Computed values

bare (111)-oriented iridium surface, C atom (bonded to O and 3 C) of intact adsorbed tBuOH, coverage 0.98 per nm²
functional: r2SCAN on r2SCAN+rVV10 geometries
atoms-in-molecules (AIM) charge on C in the ground state: 0.43 e
q_Bader(C) with the core hole (hole charge included): -0.63 e
gain in QTAIM electron population of the adsorbate due to the core hole (exaggerates the charge transfer): 0.38